Relaxed structures from a DFT study of atomic I adsorbed on Ir(111) precovered with 1.9 (MeCp) per nm²

They can include metastable forms and reference structures, such as a clean host or a free molecule. Learned potentials proposed many of the starting structures, and made any amorphous part.

A slab (C18H21Ir150), relaxed in rev-vdW-DF2 with the first 100 atoms held:
189
Lattice="13.643 0 0 -6.8215 11.8152 0 0 0 27.5" pbc="T T F"
Ir 1.364 0.788 6
Ir 4.093 0.788 6
Ir 6.821 0.788 6
Ir 9.55 0.788 6
Ir 12.279 0.788 6
Ir 0 3.151 6
Ir 2.729 3.151 6
Ir 5.457 3.151 6
Ir 8.186 3.151 6
Ir 10.914 3.151 6
Ir -1.364 5.514 6
Ir 1.364 5.514 6
Ir 4.093 5.514 6
Ir 6.822 5.514 6
Ir 9.55 5.514 6
Ir -2.729 7.877 6
Ir 0 7.877 6
Ir 2.729 7.877 6
Ir 5.457 7.877 6
Ir 8.186 7.877 6
Ir -4.093 10.24 6
Ir -1.364 10.24 6
Ir 1.364 10.24 6
Ir 4.093 10.24 6
Ir 6.822 10.24 6
Ir 0 0 8.228
Ir 2.729 0 8.228
Ir 5.457 0 8.228
Ir 8.186 0 8.228
Ir 10.914 0 8.228
Ir -1.364 2.363 8.228
Ir 1.364 2.363 8.228
Ir 4.093 2.363 8.228
Ir 6.822 2.363 8.228
Ir 9.55 2.363 8.228
Ir -2.729 4.726 8.228
Ir 0 4.726 8.228
Ir 2.729 4.726 8.228
Ir 5.457 4.726 8.228
Ir 8.186 4.726 8.228
Ir -4.093 7.089 8.228
Ir -1.364 7.089 8.228
Ir 1.364 7.089 8.228
Ir 4.093 7.089 8.228
Ir 6.821 7.089 8.228
Ir -5.457 9.452 8.228
Ir -2.729 9.452 8.228
Ir 0 9.452 8.228
Ir 2.729 9.452 8.228
Ir 5.457 9.452 8.228
Ir 0 1.575 10.456
Ir 2.729 1.575 10.456
Ir 5.457 1.575 10.456
Ir 8.186 1.575 10.456
Ir 10.914 1.575 10.456
Ir -1.364 3.938 10.456
Ir 1.364 3.938 10.456
Ir 4.093 3.938 10.456
Ir 6.822 3.938 10.456
Ir 9.55 3.938 10.456
Ir -2.729 6.301 10.456
Ir 0 6.301 10.456
Ir 2.729 6.301 10.456
Ir 5.457 6.301 10.456
Ir 8.186 6.301 10.456
Ir -4.093 8.665 10.456
Ir -1.364 8.665 10.456
Ir 1.364 8.665 10.456
Ir 4.093 8.665 10.456
Ir 6.821 8.665 10.456
Ir -5.457 11.027 10.456
Ir -2.729 11.027 10.456
Ir 0 11.027 10.456
Ir 2.729 11.027 10.456
Ir 5.457 11.027 10.456
Ir 1.364 0.788 12.684
Ir 4.093 0.788 12.684
Ir 6.821 0.788 12.684
Ir 9.55 0.788 12.684
Ir 12.279 0.788 12.684
Ir 0 3.151 12.684
Ir 2.729 3.151 12.684
Ir 5.457 3.151 12.684
Ir 8.186 3.151 12.684
Ir 10.914 3.151 12.684
Ir -1.364 5.514 12.684
Ir 1.364 5.514 12.684
Ir 4.093 5.514 12.684
Ir 6.822 5.514 12.684
Ir 9.55 5.514 12.684
Ir -2.729 7.877 12.684
Ir 0 7.877 12.684
Ir 2.729 7.877 12.684
Ir 5.457 7.877 12.684
Ir 8.186 7.877 12.684
Ir -4.093 10.24 12.684
Ir -1.364 10.24 12.684
Ir 1.364 10.24 12.684
Ir 4.093 10.24 12.684
Ir 6.822 10.24 12.684
Ir 0.002 0.005 14.899
Ir 2.73 0.018 14.916
Ir 5.457 0.006 14.881
Ir 8.189 0.027 14.905
Ir 10.917 0.022 14.907
Ir 1.366 2.365 14.914
Ir 4.075 2.358 14.909
Ir 6.835 2.358 14.914
Ir 9.551 2.362 14.914
Ir 12.276 2.351 14.935
Ir 0.015 4.716 14.919
Ir 2.719 4.713 14.906
Ir 5.454 4.737 14.919
Ir 8.189 4.727 14.914
Ir 10.909 4.716 14.9
Ir -1.369 7.084 14.892
Ir 1.369 7.08 14.885
Ir 4.114 7.074 14.908
Ir 6.817 7.09 14.911
Ir 9.539 7.082 14.898
Ir 5.475 9.444 14.912
Ir 8.168 9.449 14.92
Ir -2.736 9.45 14.895
Ir 0.002 9.452 14.885
Ir 2.733 9.456 14.899
Ir 4.1 3.947 17.05
Ir 6.785 3.915 17.038
Ir -1.364 3.985 17.041
Ir 4.053 8.678 17.047
Ir 2.726 10.989 17.043
Ir 5.457 1.542 17.061
Ir -0.001 1.557 17.134
Ir 9.557 3.96 17.132
Ir -2.718 6.318 17.072
Ir 0 6.331 17.077
Ir 2.705 6.324 17.065
Ir 8.204 6.308 17.131
Ir -4.057 8.678 17.057
Ir -1.363 8.666 17.083
Ir 1.356 8.665 17.073
Ir -5.45 11.012 17.062
Ir -2.708 11.014 17.073
Ir -0.019 11.005 17.064
Ir 5.459 11.033 17.06
Ir 2.759 1.551 17.307
Ir 8.142 1.554 17.301
Ir 10.917 1.561 17.277
Ir 1.364 3.969 17.286
Ir 5.436 6.292 17.281
Ir 6.819 8.701 17.296
C 0.469 1.858 19.186
C 9.533 3.4 19.18
C 7.72 6.572 19.181
C 10.268 1.123 19.321
C 1.839 1.272 19.285
C 8.349 2.493 19.276
C 10.713 2.488 19.262
C 0.685 3.341 19.271
C 2.097 3.615 19.324
C 6.337 6.004 19.268
C 5.38 7.077 19.32
C 7.529 8.05 19.277
C 8.77 1.116 19.366
C 2.833 2.311 19.371
C 6.128 8.375 19.364
H 2.001 0.269 19.69
H 7.399 2.837 19.694
H 11.661 2.836 19.672
H -0.065 4.017 19.684
H 6.151 5.011 19.68
H 8.313 8.694 19.681
H 10.839 0.313 19.777
H -0.303 1.417 19.831
H 4.858 2.912 19.845
H 9.548 4.289 19.823
H 2.522 4.513 19.776
H 8.496 6.13 19.818
H 4.389 6.994 19.772
H 4.55 9.764 19.875
H 1.511 10.867 19.868
H 6.2 10.428 20.034
H 6.957 0.161 20.056
H 4.529 1.176 20.076
C 8.046 0.07 20.171
C 4.099 2.184 20.173
C 5.584 9.526 20.168
H 8.3 0.196 21.241
H 3.877 2.37 21.24
H 5.586 9.256 21.241
